Simulation summary

Task: estimate the PBE+D3 result for CaGa4O7 (C2/c) (+2% biaxial strain in the (001) plane, other dimensions held).
Answer: calculated band gap 2.2 eV

Task: estimate the PBE result for TiSnSi2O8 (P3).
Answer: volume 20 Å³/atom

Task: estimate the GFN1-xTB (tight binding) result for Si7Ge (P-43m).
Answer: volume 22 Å³/atom

Task: estimate the PET-OMat-S (machine-learned potential) result for Y2MgP2Br2 (R3m).
Answer: bulk modulus 34 GPa

Q: What does PBEsol give for InScO3 (C2/m)?
A: The volume is 13 Å³/atom.

Task: estimate the PBEsol result for LiNa3O2 (R-3m).
Answer: calculated band gap 1.0 eV

Task: estimate the r²SCAN result for YGaAlN3 (P3m1).
Answer: calculated band gap 2.2 eV

Task: estimate the PBE result for Li2MnV3O8 (R3m) (-1.5% uniaxial strain along [0001]) (remark: doubtful: the gap is so narrow that the bands may be inverted).
Answer: hole mass (harmonic mean over directions) 1.951 m_e

Q: What does MACE-MPA-0+D3(BJ) (machine-learned potential) give for ScAlN2 (C2/m) (+1.6% biaxial strain in the (010) plane, other dimensions held)?
A: The energy relative to the unstrained cell is 8.599 meV/atom and the mean in-plane stress, positive in tension is 8.444 GPa.

Q: What does PBE give for Hf3Nb2C5 (I4/mmm)?
A: The formation energy is -0.9 eV/atom.

Task: estimate the optB86b-vdW result for titanium monosilicide (TiSi) (Cmmm) (+0.5% biaxial strain in the (010) plane) (remark: without LO-TO splitting).
Answer: highest zone-center phonon frequency 354 cm-1

Q: What does LDA give for FeCoNi (Imm2) (+1.5% uniaxial strain along [010]) (remark: doubtful)?
A: The density of states within about 0.2 eV of the Fermi level is 1.585 states/eV per atom and the spin polarisation near the Fermi level is -16.51 %.